We ran DFT-r2SCAN on Ru2IrO5 [C2/m] and found that its magnetization M is 0.00 μB/atom. When Cl3 Cr1 H4 N1 [Cc] is calculated with a study of an altermagnet's splitting in HSE06 (with r2SCAN+rVV10's k-mesh correction) (remark: from a coarse k-mesh), the HSE06 mean altermagnetic band splitting is 0.053 eV.